{"formula": "V3Sr2BaO9", "sg": "P-3m1", "xc": "r2SCAN", "formation energy per atom [eV atom⁻¹]": -2.99}
{"formula": "CaSr2O3", "sg": "P-3m1", "xc": "r2SCAN", "formation energy per atom [eV atom⁻¹]": -3.03}
{"formula": "CuNiZr2", "sg": "P21/m", "xc": "LDA", "remark": "doubtful: it includes the strain energy of another functional's geometry", "formation energy per atom [eV atom⁻¹]": -0.29}
{"formula": "Ir3Ca5O12", "sg": "P-62m", "xc": "HSE06", "formation energy per atom [eV atom⁻¹]": -1.89}
{"formula": "PbSn3Mo12", "sg": "Fm-3", "xc": "PET-OMat-S (machine-learned potential)", "formation energy per atom [eV atom⁻¹]": 0.17}
{"formula": "Mo2NiCrB2", "sg": "Pnc2", "xc": "PET-OMat-S (machine-learned potential)", "formation energy per atom [eV atom⁻¹]": -0.22}
{"formula": "La3Ir2PtSn3", "sg": "P-62m", "xc": "r2SCAN+SOC", "remark": "doubtful: it includes the strain energy of another functional's geometry", "formation energy per atom [eV atom⁻¹]": -0.94}
{"formula": "WU2", "sg": "I4/mmm", "xc": "OFR2", "remark": "doubtful: it includes the strain energy of another functional's geometry", "formation energy per atom [eV atom⁻¹]": 0.23}
{"formula": "TiZn2O4", "sg": "P4322", "experiment": "formation enthalpy -1649.8 kJ/mol (tetragonal, 298 K)", "xc": "r2SCAN+D3(BJ)", "remark": "doubtful: it includes the strain energy of another functional's geometry", "formation energy per atom [eV atom⁻¹]": -2.37}
{"formula": "Ga2AlIn3P6", "sg": "Cm", "xc": "vdW-DF-C09", "remark": "doubtful: it includes the strain energy of another functional's geometry", "formation energy per atom [eV atom⁻¹]": -0.29}
{"formula": "CoAuS2", "sg": "R-3m", "xc": "PET-OMat-S (machine-learned potential)", "formation energy per atom [eV atom⁻¹]": -0.36}
{"formula": "Co4FeCr", "sg": "P-1", "xc": "PBEsol", "remark": "doubtful", "formation energy per atom [eV atom⁻¹]": 0.01}